Computed values

complex of one nitrogen vacancy and 2 hydrogen atoms near the interface of Si3N4 on the polar surfaces of GaN, 1.4 Å into the GaN from its (0001) gallium-face interface with Si3N4 (interface 1); r2SCAN (remark: one site in one model; its depth differs with its charge; not checked against measurements); EB (positive = exothermic binding) from 2 atomic H, same charge +1 on both sides of the reaction 4.44 eV; EB (positive = exothermic binding) from 2 atomic H, same charge 0 on both sides of the reaction 3.91 eV; binding energy relative to 2 free H atoms (positive if bound), Fermi level at the CBM of GaN 4.44 eV
N-vacancy–2H complex near the interface of an Al2O3 overlayer on GaN(0001), 4.1 Å into the GaN from its (0001) gallium-face interface with Al2O3 (interface 1); HISS (remark: one site in one model; not checked against measurements); EB (positive = exothermic binding) from 2 atomic H, same charge +3 on both sides of the reaction 5.31 eV; EB (positive = exothermic binding) from 2 atomic H, same charge +2 on both sides of the reaction 3.92 eV; EB (positive = exothermic binding) from 2 atomic H, same charge +1 on both sides of the reaction 4.53 eV; EB (positive = exothermic binding) from 2 atomic H, same charge 0 on both sides of the reaction 4.20 eV; EB (positive = exothermic binding) from 2 atomic H, same charge -1 on both sides of the reaction 4.16 eV; binding energy relative to 2 free H atoms (positive if bound), Fermi level at the VBM of GaN 5.31 eV
V_O + 2 H near the a-Al2O3/a-SiO2 interface, at a depth of 5.2 Å in amorphous Al2O3 from interface 1; r2SCAN (remark: one site in one model; includes a wider rearrangement of the stack; the passivant doesn't stay bonded at the defect; not checked against measurements); EB (positive = exothermic binding) from 2 atomic H, same charge +1 on both sides of the reaction 3.85 eV
V_O + 2H defect close to the a-Al2O3/1L-WSe2 interface, at a depth of 1.7 Å in amorphous Al2O3 from interface 1; HISS (remark: one site in one model; includes a wider rearrangement of the stack; not checked against measurements); EB (positive = exothermic binding) from 2 atomic H, same charge +1 on both sides of the reaction 5.24 eV; binding energy (positive if bound) relative to 2 free H atoms (Fermi level at mid-gap of monolayer WSe2) 4.90 eV
Ga vacancy with added 2 H near the interface of SiO2 on the polar faces of GaN, 3.3 Å into the GaN from its (0001) gallium-face interface with SiO2 (interface 1); HISS (remark: one site in one model; the defect moves or rebonds away from this site; a broken-symmetry spin state; not checked against measurements); binding energy relative to 2 free H atoms (positive if bound), Fermi level at the VBM of GaN 7.39 eV